surface reaction SiH<sub>2</sub>I<sub>2</sub>* → SiH<sub>2</sub>I* + I* on silicon-terminated C54-TiSi<sub>2</sub>(111) precovered with 5.9 iodine atoms/nm², in-plane cell area 1.36 nm² by harmonic transition-state theory on r2SCAN+rVV10//rev-vdW-DF2 (remark: the same calculation in rev-vdW-DF2 missed its lab check on clean surfaces' barriers; the layer has a lower arrangement that the search missed; the surface itself rearranges) -> lg(k<sub>fwd</sub>/s⁻¹) at 200 °C -3.9, lg(k<sub>fwd</sub>/s⁻¹) at 300 °C -1.2, lg(k<sub>fwd</sub>/s⁻¹) at 400 °C 0.8, common logarithm of the reaction probability per surface collision from the gas phase at 300 °C, layer blocking not included -14.0
splitting of surface-bound N<sub>2</sub>H<sub>4</sub> into surface-bound NH<sub>2</sub>NH and H on the iridium (211) surface already carrying 1.6 ethylcyclopentadienyl ligands per square nanometer, in-plane cell area 1.82 nm² by harmonic transition-state theory on optB88-vdW//rev-vdW-DF2 (remark: the same calculation in rev-vdW-DF2 missed its lab check on clean surfaces' barriers) -> lg(k<sub>fwd</sub>/s⁻¹) at 200 °C 8.3, lg(k<sub>fwd</sub>/s⁻¹) at 300 °C 9.1, lg(k<sub>fwd</sub>/s⁻¹) at 400 °C 9.6, log₁₀(k_−1/s⁻¹), reverse step, per site with θ = 1 for each reacting adsorbate, T = 300 °C 1.6